Task: estimate the r²SCAN result for P segregated at the Σ3 (112)[11̄0] symmetric tilt grain boundary in fcc Rh (one solute atom per 0.71 nm²) (remark: not checked against measurements).
Answer: surface binding energy of the solute relative to a substitutional site in bulk Rh, negative for binding, for the site inherited from the cleaved boundary -2.51 eV